{"formula": "monoclinic hafnium dioxide", "case": "Nb substitutional on Hf adjacent to an O vacancy, on the O site with 4 Hf neighbours at a mean 2.20 Å, net spin 1 μB at charge 0 and 2 μB at charge -1", "xc": "HSE06", "remark": "the host also self-traps holes; such values missed their lab check", "PL band width W(0 K) for hole capture by the -1 state [eV]": 0.50}